bare W(110) slab, reaction HfI4 → HfI3* + I* at a full inhibitor layer of aniline (bound by aniline → C6H6N* + ½ H2; 2.0 per nm²), less one molecule per cell,, 1.48 nm² supercell; r²SCAN+rVV10 (remark: not checked against measurements; from a constrained structure, not a true saddle); ETS − E(separated reactants) -4.75 eV; shift of the transition-state energy by the inhibitor, inhibited less uninhibited surface, each at its best site 0.45 eV